DFT results

crystal & case & method & remark & C_Q(¹⁷O) [MHz] \\
\hline
InGaZnO$_4$ in a low-density amorphous state at 5.53 g/cm³ & O atom (bonded to 3 In; to 3 In and 1 Ga without the defect; 2.94 Å from the defect) at an O vacancy (charge +2; the missing O was bonded to 2 In and 1 Ga; nearest metals In at 2.5 Å, Ga at 3.0 Å, In at 3.0 Å, Zn at 3.1 Å and In at 3.3 Å) & LAK on r2SCAN geometries & such values missed their lab check; a learned potential made the glass & -3.73 \\